Computed values

InAlVF₆ [P312] by r2SCAN+U and HSE06 => static dielectric constant κ 10.7
CaAl₂Si₆O₁₆ [P1] by r2SCAN => static dielectric constant κ 4.8
NaCuO₂ [C2/m] by r2SCAN => static dielectric constant κ 8.0
Hf₂ON₂ [P1] by r2SCAN => static dielectric constant κ 24.3
titanite-type CaGe₂O₅ [C2/c] by r2SCAN => static dielectric constant κ 11.3; vs experiment: CaGe2O5 (phase not stated): static permittivity = 10.9 (ceramic, at 10 GHz)
ordered K₁.₅Na₀.₅SO₄ [P-3m1] by r2SCAN => static dielectric constant κ 7.4
zincblende AgI by r2SCAN and r2SCAN+rVV10 => static dielectric constant κ 6.3; vs experiment: static permittivity = 7 (zinc blende)
Sr₂BN₂I [P2₁/m] by r2SCAN => static dielectric constant κ 7.6
BiInS [C2/m] by r2SCAN and r2SCAN+rVV10 => static dielectric constant κ 13.8
C₆H₈MnO₄S₂ [P2₁2₁2] by r2SCAN+rVV10 and HSE06 => static dielectric constant κ 4.4
Sr₃(BO₃)₂ [Pnnm] by r2SCAN => static dielectric constant κ 8.3
YAsO₃ [R3m] by r2SCAN => static dielectric constant κ 7.0